NbFe4Au (F-43m, No. 216) / r2SCAN meta-GGA / formation energy per atom -0.03 eV atom⁻¹
Li2CeAlH8 (P-1, No. 2) / r2SCAN meta-GGA / average volume per atom 9.3 Å³/atom
ordered Mg0.75Zn0.25Cu2 (R3m, No. 160) / r2SCAN meta-GGA / formation energy per atom -0.10 eV atom⁻¹
Cs2Al2O(AsO4)2 (P-1) / r²SCAN shifted to the HSE06 gap / real part of the refractive index at 589 nm with the electric field 21° off the a axis 1.60 / refractive index n at 42° from [010] (λ = 589 nm) 1.61 / index of refraction at 589 nm for light polarized 46° from the c-axis 1.63
Cs2NiP2S6 (P21/c, No. 14) / r²SCAN+rVV10 / average Bader charge of Cs 0.84 e / average Bader charge of Ni 0.88 e / average Bader charge of P 1.45 e / average Bader charge of S -0.91 e
Sr3Pd3Ga8 (Immm, No. 71) / r2SCAN meta-GGA / average Bader charge of Sr 1.35 e / average Bader charge of Pd -0.78 e / average Bader charge of Ga -0.22 e
NaLi2Sb (Fm-3m, No. 225) / r2SCAN meta-GGA / modulus of rigidity (G) 25.4 GPa / Young's modulus 59.9 GPa / Poisson's coefficient ν 0.18 / ρ 3.34 g/cm³ / bulk modulus 30.9 GPa / universal anisotropic index 0.53
C9H16BNS (Cc, No. 9) / r²SCAN+rVV10 / Vzz at the B nucleus -1.71 ×10²¹ V/m² / asymmetry parameter of the electric field gradient at B 0.76 / B quadrupolar coupling constant CQ (absolute value) 1.68 MHz / highest NQR transition frequency for B 0.917 MHz / Vzz at the N nucleus -4.57 ×10²¹ V/m² / asymmetry parameter of the electric field gradient at N 0.03
NaAcTi2O6 (Imm2, No. 44) / HSE06 hybrid DFT / calculated band gap Eg 3.48 eV
NaBiMoReO8 (I-4, No. 82) / r²SCAN+U / energy separation to the next valence band of the same spin 2.62 eV
BaIrSb (P213, No. 198) / r²SCAN+rVV10 / Sb quadrupolar coupling constant CQ (absolute value) 230 MHz / highest NQR transition frequency for Sb 68.9 MHz
Sc3Pd2CuAl3 (P-62m, No. 189) / r2SCAN meta-GGA / Pd quadrupolar coupling constant CQ (absolute value) 246 MHz / highest NQR transition frequency for Pd 73.8 MHz / Vzz at the Cu nucleus 3.93 ×10²¹ V/m² / asymmetry parameter of the electric field gradient at Cu 0.00 / Cu quadrupolar coupling constant CQ (absolute value) 20.9 MHz / highest NQR transition frequency for Cu 10.4 MHz